DFT results

| Formula | Space group | Functional | ε_2 at 3 eV excluding the intraband (Drude) term | ε_2 at 5 eV excluding the intraband (Drude) term |
|---|---|---|---|---|
| TaV2Mn3 | P4/mmm | DFT (r2SCAN) | 20 | 11 |